Calculated properties

## MoRu₃ in P6₃/mmc, No. 194
r²SCAN results
net moment: 0.00 μB per atom

## IrSn3 in Cmce
r²SCAN results
net moment: 0.00 μB per atom

## Ba3PtO4 in C2/m
HSEsol results
net moment: 0.00 μB per atom

## Cs₆K₆Ge₈Ta₆Si₄O₄₅ in C2, No. 5
r²SCAN results
net moment: 0.00 μB per atom

## TiCuAg₂ in Pmmn, No. 59
r²SCAN results
net moment: 0.00 μB per atom

## calcium monoaluminate in Cmcm, No. 63
r²SCAN results
net moment: 0.00 μB per atom

## Zr₃Mo₂N₆ in P6̄m2, No. 187
r²SCAN results
net moment: 0.00 μB per atom

## TiTa₄C₅ in R3̄m, No. 166
r²SCAN results
net moment: 0.00 μB per atom

## GdSn₃ in Pm3̄m, No. 221
r²SCAN results
net moment: 0.00 μB per atom

## K6MnSb5S12 in C2
r²SCAN+rVV10 results
remark: the magnetic order is undecided
net moment: 0.17 μB per atom

## LiCaLaTeO₆ in Pc, No. 7
r²SCAN results
net moment: 0.00 μB per atom

## Cs₈Sn₇PoI₈O₄₈ in P3, No. 143
r²SCANh results
net moment: 0.00 μB per atom

## Mg₂HgSe₃ in Cc, No. 9
r²SCAN+rVV10 results
net moment: 0.00 μB per atom

## InAs₃O₉ in Cc, No. 9
r²SCAN results
net moment: 0.00 μB per atom

## UCo₄B₄ in P4₂/nmc, No. 137
r²SCAN results
remark: the magnetic order is undecided
net moment: 0.17 μB per atom

## aluminium antimonate in I4₁md, No. 109
r²SCAN results
net moment: 0.00 μB per atom

## LiCu3Sn2O6 in C2/m
r²SCAN results
net moment: 0.00 μB per atom

## Ge15Se2 in P-3m1
r²SCAN+rVV10 results
net moment: 0.00 μB per atom

## Na₂B₅C₂N₃ in C2/c, No. 15
r²SCAN results
net moment: 0.00 μB per atom

## LiTaAl₂ in P4/mmm, No. 123
PBEsol results
net moment: 0.00 μB per atom

## Y₁₂Hf₁₅N₂₈ in R3̄, No. 148
r²SCAN results
net moment: 0.00 μB per atom

## Ru8BeGa23 in C2/m
r²SCAN results
net moment: 0.00 μB per atom

## KPt₃Ga₂ in P6/mmm, No. 191
r²SCAN results
net moment: 0.00 μB per atom

## Sc2Zr3Pb2B8 in P-6m2
r²SCAN results
net moment: 0.00 μB per atom

## KCuTeO₅ in P2₁/m, No. 11
r²SCAN+rVV10 results
net moment: 0.00 μB per atom

## Cu₂CdSiS₄ in I4̄2m, No. 121
r²SCAN+rVV10 results
net moment: 0.00 μB per atom

## CsTa₁₆C₈P₄O₂Se₆ in P6̄m2, No. 187
r²SCAN results
net moment: 0.00 μB per atom

## BaAc2Al2TiO9 in P63/mmc
r²SCAN results
net moment: 0.00 μB per atom

## TiNbN₂ in P6₃/mmc, No. 194
r²SCAN results
remark: the magnetic order is undecided
net moment: 0.09 μB per atom

## PbCdTeO₆ in P3̄1c, No. 163
r²SCAN results
net moment: 0.00 μB per atom

## Y₅In₄ in Pnma, No. 62
r²SCAN results
net moment: 0.00 μB per atom

## Sc2CF in I41/amd
PBEsol results
net moment: 0.00 μB per atom